First-principles data

We ran r2SCAN meta-GGA on SmIr$_{2}$B$_{2}$ [Fddd, #70] and found that its formation enthalpy is -0.85 eV per atom.
We ran PBEsol Born-Oppenheimer dynamics on Si displaced from its lattice site in Si strained by +2% and found that its threshold displacement energy is 8.02 eV.